Simulation summary

Within PBEsol+DMFT, L12 NbRh$_3$ ((110) in-plane biaxial strain of -1.5%) is found to have a maximum long-time d-shell magnetic moment in the paramagnetic phase of 0.064 μB, a maximum short-time (τ = 0) d-shell moment of 1.701 μB and an effective mass enhancement of 1.142. Ba$_3$InO$_5$ (I4/mcm) was studied in MACE-MPA-0 (machine-learned potential), where its C$_{44}$ equals 26.52 GPa, its highest zone-center phonon frequency of the computed cell equals 549.3 cm^-1, its Poisson's ratio (Voigt–Reuss–Hill average) equals 0.309, its polycrystalline longitudinal sound velocity equals 3.971 km/s, its shear sound speed (polycrystalline) equals 2.086 km/s and its Θ$_D$ (elastic) equals 259.2 K. YIn2Al (P4/mmm) was studied in DFT (PBEsol), where its intrinsic resistivity at 300 K equals 12.3 μΩ cm. Within DFT-LDA, AlAs$_3$Ga$_7$N$_5$ (P3m1) ((0001) in-plane biaxial strain of -4.5%) is found to have an electronic density of states near the Fermi level (within about 0.4 eV) of 0.141 states/eV per atom. Ir$_2$TaV$_5$ (P$\bar{4}$m2) was studied in SevenNet-l3i5 (machine-learned potential), where its lowest zone-center optical phonon frequency (negative if imaginary) equals 84.91 cm^-1. Within r2SCAN+D3(BJ), As$_2$Se$_5$Sn (P1) is found to have a lowest zone-center optical phonon frequency (negative if imaginary) of 43.51 cm^-1, an average high-frequency dielectric constant of 6.858 and a directionally averaged long-wavelength refractive index of 2.619. I$_2$SSr$_2$ (P$\bar{3}$m1) was studied in DD-PBE0, where its computed E$_g$ equals 4.81 eV. Within HISS, TaTiSi4 (C2/m) is found to have an electronic density of states near the Fermi level (within about 0.2 eV) of 0.344 states/eV per atom. Within DFT (PBEsol), Al$_3$CoTi$_2$ (P4/mmm) is found to have an electronic density of states near the Fermi level (within about 0.4 eV) of 0.759 states/eV per atom. IrLaSn$_3$ (I4mm) was studied in DFT-LDA, where its formation energy per atom equals -0.61 eV per atom. Ge5SSe3Te (R3m) was studied in DFT-LDA, where its V/N equals 21.8 Å³ per atom. Within DFT (PBEsol), CGe$_8$Si (R3m) (remark: without LO-TO splitting) is found to have a highest optical phonon frequency at Γ of 626 cm^-1. Within DFT (PBEsol), Ge$_2$Rh$_4$Zn (P4/mmm) is found to have a formation energy per atom of -0.50 eV per atom. AlAsBSb (Pmm2) ((001) in-plane biaxial strain of -0.5%) was studied in DFT (r2SCAN), where its d$_{max}$ from As to its first coordination shell equals 2.427 Å and its strain perpendicular to the (001) plane equals 0.323 %. Bi$_3$SbTe$_6$ (Pm) was studied in rVV10, where its V/N equals 35.7 Å³ per atom. Within DFT (PBEsol), Zr2MoRu (Fm-3m) is found to have an electronic density of states near the Fermi level (within about 0.2 eV) of 1.054 states/eV per atom, a mean Fermi velocity ⟨v$_F$⟩ of 4.550 10⁵ m/s, a Hill shear modulus of 67.64 GPa, a Young's modulus (Voigt–Reuss–Hill average) of 180.4 GPa, a C$_{11}$ of 308.4 GPa and a C$_{12}$ of 117.1 GPa. CdSe$_3$Sn$_2$ (P$\bar{3}$m1) was studied in DFT (PBEsol), where its V/N equals 24.9 Å³ per atom. 1T-HfSe2 (P-3m1) (-1.6% uniaxial strain along [11-20]) was studied in HSE06+D3(BJ) (remark: without LO-TO splitting), where its highest optical phonon frequency at Γ equals 238 cm^-1. NbMoSi2 (P3m1) was studied in DFT (PBEsol) (remark: without LO-TO splitting), where its highest optical phonon frequency at Γ equals 444 cm^-1. Sn$_2$Te$_6$Ti (P$\bar{3}$m1) was studied in r2SCAN+rVV10+SOC, where its electronic density of states near the Fermi level (within about 0.2 eV) equals 0.389 states/eV per atom. Within DFT (r2SCAN), gamma′-NNi$_4$ ((001) in-plane biaxial strain of +1.2%) is found to have a lowest zone-center optical phonon frequency (negative if imaginary) of 142.5 cm^-1. Cd$_2$HgSSe$_2$TeZn (Pm) was studied in Stillinger-Weber (force field), where its Hill shear modulus equals 26.72 GPa, its Young's modulus (Voigt–Reuss–Hill average) equals 69.39 GPa, its highest zone-center phonon frequency of the computed cell equals 409.4 cm^-1, its E$_{mix}$ (ref. Cd$_2$HgZnSe$_3$S and Cd$_2$HgZnTe$_3$S, both Pmm2) equals 8.472 meV/atom, its Poisson's ratio (Voigt–Reuss–Hill average) equals 0.298 and its polycrystalline longitudinal sound velocity equals 3.873 km/s. In$_4$S$_3$Sb$_2$ (P$\bar{3}$m1) was studied in HSE06+D3(BJ), where its electronic density of states near the Fermi level (within about 0.2 eV) equals 0.287 states/eV per atom. Within DFT (r2SCAN), CoIrRuTa (Pmmm) is found to have a unit-cell parameter a of 3.769 Å, a unit-cell parameter b of 3.802 Å, a unit-cell edge length c of 3.855 Å, a crystal density of 16.03 g/cc and a nearest-neighbor distance averaged over all atoms of 2.677 Å.